Computed values

* Y4MgS5 (I4/m, no. 87): r²SCAN E_f -2.1 eV atom⁻¹
* NaTl2SnCl5 (Cmc21): r2SCAN+rVV10 E_f -1.4 eV atom⁻¹
* SrLaAu2Ge2 (Imm2, no. 44): r²SCAN E_f -0.8 eV atom⁻¹
* KBiHgSe3 (P21/m, no. 11): r2SCAN+rVV10 E_f -0.7 eV atom⁻¹